First-principles data

gaseous Al(nPr)Cl2, name: dichloro(propyl)aluminium; ωB97X-D3(BJ); Al-C distance (center to ligand): 1.933 Å; Al-Cl distance (center to ligand): 2.092 Å; smallest C-Al-Cl angle: 120 degrees; largest C-Al-Cl angle: 124 degrees; Cl-Al-Cl angle: 116 degrees
titanium mononitride, Vac_N-mediated As_N diffusion, path: the lowest for long-range travel; PBEsol (remark: a rival form or path lies close; not checked against measurements); migration barrier at a hydrostatic volume change of -1.5%: 3.669 eV; migration barrier at a hydrostatic volume change of +1.5%: 3.306 eV; migration barrier at -2% biaxial strain in the (001) plane in the most favourable orientation: 3.700 eV; migration barrier at +2% biaxial strain in the (001) plane in the most favourable orientation: 2.916 eV; migration barrier at -1% strain under uniaxial stress along [100] in the most favourable orientation: 3.477 eV; migration barrier at +1% strain under uniaxial stress along [100] in the most favourable orientation: 3.363 eV
amorphous In-Ga-Zn oxide (In:Ga:Zn = 1:2:1), O atom (neighbours Ga at 1.89 Å (which has 4 O), Ga at 1.89 Å (4 O), Ga at 1.98 Å (5 O)), defect-free, quenched sample 3; LAK ΔSCF on r²SCAN geometries (remark: not checked against measurements; a learned potential made the glass); core-level O 1s binding-energy shift (relative to its element's mean in the defect-free film): 0.47 eV
aqueous H2O2 oxidation of the Si–H bond in the SiGe model cluster Si(GeH3)F2–H, reactants plus 3 explicit H2O, etchant conc. 1 M, multistep oxidative route; PBE0-D3(BJ)/SMD//B3LYP-D4 (remark: this method missed its lab check; the change with temperature is unreliable); log10 of the Eyring rate per bond in s⁻¹ (80 °C, 1 mol/L of etchant): 0.8
o-ZrO2 (Pca2₁, polar), (001) film, +3% biaxial strain, homogeneous switching with exchange of the polar and spacer layers; RPA@r²SCAN on r²SCAN+rVV10 geometries (remark: not checked against measurements; the path passes a structure below both polar states); switching barrier: 8.3 meV per formula unit
AlN(10-10) slab with a single H adsorbed on every top-layer N and a single NH2 on every top-layer Al, band of the C-H stretch of CH3 bonded to N (the highest in wavenumber of 3 such; 3 modes per cell) at the reacting site after the step N-H* + Hf(NMe2)4 → N-Hf(NMe2)3* + HNMe2, A_cell = 0.9 nm²; PBEsol (remark: the product may have lower forms); harmonic wavenumber (intensity-weighted mean): 3016 cm-1
the aqueous reaction H2O2 + [SiH2(BH3)(SiH2OH)]⁻ → H2O + [SiH2(BH3)(OSiH2OH)]⁻, undissociated molecules at 1 mol/L in pure water, no explicit solvent; ωB97M-V/SMD//B3LYP-D4 (remark: checked against only a few measurements); Gibbs energy of reaction at 25 °C: -533.8 kJ/mol; electronic energy of reaction: -555.4 kJ/mol
amorphous In-Ga-Zn-O (In:Ga:Zn = 4:1:1), O atom (bonded to 4 In; 1.81 Å from the defect) at an O vacancy holding one H (charge -1; as H on metal; the missing O was bonded to 4 In; nearest metals Ga at 1.7 Å, In at 1.7 Å, In at 1.8 Å, In at 3.2 Å and Zn at 3.6 Å); r2SCAN (remark: such values missed their lab check; a learned potential made the glass; it may ionize in a larger cell; metals trap two of the electrons, and in HSE06 such forms are almost never as stable as charge +1); quadrupole coupling C_Q of ¹⁷O: -3.04 MHz; field-gradient asymmetry η: 0.63
niobium metal (Im-3m), N trapped at a vacancy, vacancy creation plus N insertion from a N2 gas reservoir, N–Nb coordination number 6; r²SCAN+rVV10 on rescaled r²SCAN geometries (remark: not checked against measurements); solution energy (without zero-point energy): -0.33 eV; solution energy (with zero-point energy from r2SCAN): -0.31 eV
SiO2/Si0.5Ge0.5(001) stack with the Si0.5Ge0.5 coherently strained to silicon, O atom (bonded to 2 Si at 1.61 to 1.63 Å with an angle of 167°; 1.6 Å from the defect's centre; 0.4 Å into the amorphous SiO2 from the interface) at a Si dangling bond (backed by one Ge, one O and one Si) (charge 0; spin moment 1 μB; 0.7 Å into the Si0.5Ge0.5 from the interface) in a stack; PBEsol ΔSCF on HSE06 geometries (remark: atoms' shifts narrowly missed their lab check; one small model of the interface; the alloy is an ordered stand-in; the mean of any spin-split line); core-level O 1s binding-energy shift (relative to the mean line inside the amorphous SiO2 without the defect): -1.09 eV
isolated system of one neutral sodium atom and one neutral cobalt atom, lowest-energy state found, μ > 0 for Co(δ+) polarity; scalar-relativistic r²SCAN; dipole moment (0.15 Å apart): -1.61 D; dipole moment (0.2 Å apart): -1.11 D; dipole moment (0.25 Å apart): -0.78 D; dipole moment (0.3 Å apart): 1.13 D; dipole moment (0.35 Å apart): 2.78 D; dipole moment (0.4 Å apart): 2.00 D
amorphous HfO2 layer between (110)-oriented tungsten electrodes with an additional 6.2 oxygen atoms per square nanometre, Hf atom (bonded to 8 O at 2.09 to 2.38 Å; 3.0 Å into the amorphous HfO2 from the electrode's outer plane) in a stack; LAK ΔSCF on r²SCAN geometries (remark: atoms' shifts narrowly missed their lab check; one small model of the interface; the stack has a lower, rebuilt form; a final state screened by an electron from the metal, up to 1 eV under the poorly screened one; the oxide's binding energies are probably too high); difference of the Hf 4f binding energy from that of gaseous HfF4 (the solid's counted from the Fermi level, and the gas's from the vacuum level): -8.00 eV
TS2 for Si–O bond cleavage in Si(OH)3-OSi(OH)3 (SiO2 cluster model) by aqueous OH⁻, 4 further explicit waters, etchant at 1 mol/L, associative path; at this point: Si-O breaks; B3LYP-D4/C-PCM; Si-O distance (bond to the leaving group): 2.200 Å; magnitude of the imaginary frequency: 168 cm-1
amorphous SiO2 with 2.1 OSiMe3 and 2.1 OH per nm², etch step (*O)3Si(OH) + H2O(g) → (*O)2Si(OH)2 + *OH (H2O breaking the Si-O back bond), at the Si that starts bonded to O at 1.60, O at 1.61, O at 1.62 and O at 1.65 Å, whose 1.65 Å bond breaks, 1.45 nm² cell; transition-state theory on HSE06-D3(BJ)//r²SCAN+rVV10 with a CCSD(T) cluster correction (remark: r2SCAN+rVV10 missed its lab check on barriers; a higher saddle may lie on the way; one patch of a glass that a learned potential made; one site of one small amorphous model); log10 of the rate of crossing the barrier in s⁻¹ (from the gas at 1 Torr, per free site, 25 °C): -18.5; log10 of the rate of crossing the barrier in s⁻¹ (from the gas at 1 Torr, per free site, 250 °C): -9.8; log10 of the rate of crossing the barrier in s⁻¹ (from the gas at 1 Torr, per free site, 600 °C): -5.0; log10 of the rate constant of crossing the barrier in s⁻¹ (from the adsorbed state, 25 °C): -14.9; log10 of the rate constant of crossing the barrier in s⁻¹ (from the adsorbed state, 250 °C): -3.4; log10 of the rate constant of crossing the barrier in s⁻¹ (from the adsorbed state, 600 °C): 2.7
Ba-substituted perovskite SrTiO3 (1 Ba on Sr sites per 4 formula units), (110) epilayer, in-plane strain ε_∥ = +2%, space group Pm; PBEsol (remark: not checked against measurements; for one orientation of the dopants); strain energy relative to the stress-free cell: 40.9 meV per formula unit; mean in-plane stress (positive if tensile): 5.2 GPa
amorphous Ga-Zn oxide (Ga:Zn = 5:1), Ga atom (neighbours O at 1.90, 1.91, 1.94 and 1.95 Å; nearest metal Ga at 2.66 Å; 2.36 Å from the defect) at an O vacancy (charge +1; the missing O was bonded to 3 Ga; nearest metals Ga at 1.9 Å, Ga at 2.1 Å, Ga at 2.4 Å, Ga at 2.4 Å and Ga at 3.2 Å); LAK on r²SCAN geometries (remark: a learned potential made the glass; this form is never the stable one in HSE06); net s spin on the atom (in its PAW sphere): 0.050 electrons; net p spin on the atom (in its PAW sphere): 0.058 electrons; net d spin on the atom (in its PAW sphere): 0.018 electrons
non-crystalline InGaZnO4 formed by cooling at 270 kelvin per picosecond, In atom (bonded to 5 O; 2.71 Å from the defect) at an O vacancy holding two H (charge +2; as one H on metal and a hydroxyl; the missing O was bonded to 2 In, 1 Ga and 1 Zn; nearest metals Ga at 1.7 Å, Zn at 2.2 Å, In at 2.3 Å, In at 2.3 Å and In at 3.7 Å); LAK on r²SCAN geometries (remark: such values missed their lab check, which had only other elements; a learned potential made the glass); quadrupole coupling C_Q of ¹¹⁵In: -333 MHz
single substitutional Ru impurity in the surface plane of Cu(100); r²SCAN+rVV10 on rescaled rev-vdW-DF2 geometries (remark: the same calculation in rev-vdW-DF2 missed its lab check on pure metals); substitution energy (Ru taken from solid Ru, Cu returned to solid Cu): 1.75 eV; segregation energy (from the like site 5.4 Å deep, negative if this site is favored): 0.76 eV
HfZrO4 (Cmmm), Si on Hf's site, with the pure elements as reservoirs; rev-vdW-DF2 with HSE06 band edges (remark: not checked against measurements); formation energy with Fermi level in mid gap: 3.94 eV; most stable charge with Fermi level in mid gap: 0.00 e
dissociative (e,2e) reaction of gas-phase SiFCl2 leading to neutral SiFCl and the Cl⁺ ion; ωB97M-V//ωB97X-D3(BJ) (remark: not checked against measurements); thermochemical threshold energy at 0 K: 15.59 eV
post-reaction complex of the abstraction PtCl2(CO)2 + H → PtCl(CO)2 + HCl in the gas phase, doublet state; PW6B95-D3(BJ)//ωB97X-D3(BJ) (remark: not checked against measurements; strong spin-orbit coupling is left out); enthalpy at 298 K relative to the separated reactants: -123.6 kJ/mol
surface decomposition of SiCl2I* to SiCl2* + I* on the Si termination of tetragonal-phase WSi2(112); harmonic transition-state theory on RPBE//rev-vdW-DF2 (remark: the saddle has no imaginary mode on a rigid slab; the surface itself rearranges); log10 of the forward rate constant in s⁻¹ (200 °C): 7.6; log10 of the forward rate constant in s⁻¹ (300 °C): 8.4; log10 of the forward rate constant in s⁻¹ (400 °C): 9.0; log10 of the backward rate constant in s⁻¹ (300 °C, per site at unit coverages): 5.6
gas-phase ion-pair formation e⁻ + GeHMe3 → GeMe3⁺ + H⁻ + e⁻; PBE0-D3(BJ)//ωB97X-D3(BJ) (remark: not checked against measurements); thermochemical threshold energy at 0 K: 9.17 eV
the gas-phase abstraction Zn(C2H5)2 + OH → Zn(CH3CH)(C2H5) + H2O; ωB97X-D3(BJ); reaction entropy at 298 K and 1 bar: 22.1 J/(mol K); zero-point contribution to the reaction enthalpy: -1.4 kJ/mol